We ran HSE on SrLaO2Br (Cmcm, #63) and found that its calculated band gap is 4.26 eV.